Calculated properties

interstitial B at the Σ11 (113)[1-10] symmetric tilt grain boundary in L12 Al3Sc, 0.9 solute atoms per nm² by RPBE (remark: not checked against measurements) → ΔE_seg, most stable site, referenced to the like site in bulk Al3Sc (negative for binding) -1.29 eV